Calculated properties

When Sc2Zn3Ga3 in No. 47 is calculated with DFT-r2SCAN, the cell volume per atom is 16 A^3/atom.
We ran DFT-r2SCAN on the (310) surface of Sc4AgAlSi4 in P4/m and found that its work function φ is 3.9 eV.
We ran r2SCANh on Ga15SbN16 in No. 229 and found that its computed band-gap energy is 0.0 eV.
When ZrFe2Si2 in No. 139 is calculated with DFT-r2SCAN, the cell volume per atom is 14 A^3/atom.
We ran DFT-r2SCAN on Y3Ni3Si in Cmcm and found that its cell volume per atom is 18 A^3/atom.
When TiIrGe in No. 46 is calculated with DFT-PBEsol, the magnetic moment is 0.0 μ_B/atom.
When Sn5Te6 in R-3m is calculated with r2SCAN+rVV10, the E_form is -0.3 eV/atom.
We ran DFT-r2SCAN on a (110)-oriented surface of TaPt2 in No. 71 and found that its γ_surf is 2.0 J m⁻².
We ran DFT-PBEsol on Ba3Al2Sn2 in No. 71 and found that its shear modulus of elasticity is 20 GPa and its elastic modulus (E) is 51 GPa.
We ran the study of a defect (r2SCAN, against HSE06's band edges) on Ge on B's site in NaB3 in P4/mbm and found that its energy of formation of the defect with the Fermi energy at the gap centre, in the growth limit that favours it is 2.64 eV and its ΔH_f of the defect at E_F = E_VBM + E_g/2 on its energetically preferred site, in its most favorable growth limit is 2.64 eV.
We ran DFT-HSE06 on Ga4GeC4 in No. 186 and found that its computed band-gap energy is 1.5 eV.
When NiAs-type aluminium arsenide is calculated with r2SCAN+rVV10, the mass density is 4.71 g/cm3, the energy relative to competing phases is 288 meV/atom, the cohesive energy per atom is 3.72 eV/atom and the density of states at the Fermi level is 0.14 per eV per atom. When AlAs (F-43m) is measured, the cohesive energy is 178 kcal/mol. When AlAs (phase not stated) is measured, the density is 3760 kg/m³ (4 K).
We ran DFT-HSE06 on Bi7OsSb24S48 in No. 1 and found that its computed band-gap energy is 1.1 eV.
When Hg4CdSe5 in No. 119 is calculated with the study of doping limits (r2SCAN+rVV10, against HSE06's band edges), the n-type dopability limit below the conduction-band minimum (CBM) is -0.95 eV.
When Y4SiS3 in No. 139 is calculated with r2SCAN+rVV10, the shear modulus of elasticity is 61 GPa and the elastic modulus (E) is 149 GPa.
We ran r2SCAN+rVV10 on LiCaGaF6 in P-31c and found that its computed band-gap energy is 7.7 eV.
We ran r2SCAN+U on SrLaFeSnO6 in No. 7 and found that its mass density is 6.45 g/cm3 and its energy relative to competing phases is 24 meV/atom.
We ran the study of a defect (r2SCAN, against HSE06's band edges) on the Zn interstitial (Zn_i) in AgCuHgGeTe4 in No. 82 and found that its energy of formation of the defect with the Fermi energy at the gap centre, in the growth limit that favours it is 1.30 eV and its interstitial formation energy at mid-gap (elemental reference) is 0.29 eV.
We ran DFT-r2SCAN on a (0001)-oriented surface of barium metaantimonate (BaSb2O6) in No. 162 and found that its γ_surf is 0.8 J m⁻².
We ran G0W0 with spin-orbit coupling on β-silver vanadium trioxide in No. 8 and found that its computed band-gap energy is 2.7 eV.
When ZnGaSnSb3 in No. 44 is calculated with r2SCAN+rVV10, the E_form is -0.1 eV/atom.
We ran DFT-r2SCAN on a (211)-oriented surface of Al12Si in No. 204 and found that its work function φ is 4.2 eV.
When U2Ge3Si3 in No. 47 is calculated with DFT-r2SCAN, the computed band-gap energy is 0.0 eV.
When Zr2Ni2Cu in No. 71 is calculated with DFT-r2SCAN, the mass density is 7.82 g/cm3, the energy relative to competing phases is 39 meV/atom, the cohesive energy per atom is 5.25 eV/atom and the density of states at the Fermi level is 0.74 per eV per atom.